{"formula": "monoclinic Ca3As2O6", "sg": "P21/c", "case": "temperature: 300", "xc": "Boltzmann equation in PET-MAD, on a structure that the potential relaxed and DFT didn't", "mean phonon thermal conductivity κph at 300 K from the Peierls-Boltzmann equation with a learned interatomic potential [W/m·K]": 1.26, "κL along the highest-κL direction (BTE, MLIP, 300 K) [W/m·K]": 1.43, "phonon thermal conductivity κph in the direction where it is lowest, from the Boltzmann equation with an ML potential at 300 K [W/m·K]": 1.16, "κL anisotropy (max/min) at 300 K from the phonon BTE with an ML potential": 1.23, "orientation-averaged phonon thermal conductivity at 300 K excluding phonon-isotope scattering (BTE with MLIP force constants) [W/m·K]": 1.26, "mode-averaged relative phonon linewidth ⟨Γ/ω⟩ (MLFF + BTE, 300 K) [%]": 3.93}
{"formula": "monoclinic AgAuSiSe3", "sg": "Cc", "case": "temperature: 300", "xc": "Boltzmann equation in r²SCAN+rVV10", "direction-averaged lattice contribution to the thermal conductivity at 300 K from Boltzmann transport theory at the r2SCAN level [W/m·K]": 0.68, "κ_lat along the lowest-conductivity axis (T = 300 K, BTE, r²SCAN) [W/m·K]": 0.44, "r2SCAN Boltzmann-transport lattice thermal conductivity anisotropy (highest/lowest direction) at 300 K": 2.12, "average phonon linewidth-to-frequency ratio at 300 K from the Boltzmann transport equation with r2SCAN [%]": 4.58, "relative coherence contribution to the lattice thermal conductivity at 300 K (BTE, r2SCAN) [%]": 18.70}
{"formula": "Sc2Pt2GeTe", "sg": "I-42d", "case": "(213) surface", "xc": "r²SCAN", "remark": "may be polar", "surface energy [J/m²]": 1.3}
{"formula": "NaCl-type scandium monosulfide", "xc": "GGA-PBEsol", "G [GPa]": 59, "E-modulus [GPa]": 151}